Calculated properties

compound	space group	case	method	result
AuTlSb	Pna21	neutral point defect V_Au (site 2 of 2), 24-atom cell, from the pure elements	r²SCAN	formation energy 0.73 eV
AsSeCl	P21/m	-	MACE-MPA-0+D3(BJ) (machine-learned potential)	bulk modulus 21 GPa